DFT results

Formula	Symmetry	System	Method	Electronic density of states near the Fermi level (within about 0.4 eV) [states/eV per atom]
Ta<sub>2</sub>VN<sub>3</sub>	P-6m2	O<sub>N</sub> (next to 6 Ta), 1 in 12	PBEsol	0.161